First-principles data

Task: estimate the PBEsol result for HfNb2N3 (P-3m1).
Answer: density 10.45 g/cm³, mean distance to the nearest neighbour 2.205 Å, lattice constant a 3.111 Å, lattice constant c 7.702 Å and mean distance from the Hf site to its 6 nearest neighbours 2.207 Å

Q: What does SevenNet-l3i5 (machine-learned potential) give for Mg4CuGaO6 (No. 10)?
A: The energy of formation is -2.1 eV/atom.

Q: What does LDA give for TaMo (No. 65)?
A: The density of states within about 0.2 eV of the Fermi level is 0.631 states/eV per atom and the mean Fermi velocity is 7.334 10⁵ m/s.

Task: estimate the PBE result for a sheet of ZrSeTe (+0.8% uniaxial strain in its plane, at right angles to a shortest lattice vector) (remark: doubtful).
Answer: work function 4.9 eV